Calculated properties

## alpha-GaN, pair made of a Ge substitutional on Ga and a Ga vacancy, charge +1, spin 3/2, about C1 symmetry, nucleus: Ga with 4 N at 1.92 to 1.97 Å, 4.77 Å from the atom with the most spin
r²SCAN on HSE06 geometries results
remark: the ground state is unsure
quadrupole coupling eQVzz/h of ⁶⁹Ga: -13.1 MHz
net spin on the atom (in its Voronoi cell): -0.007 electrons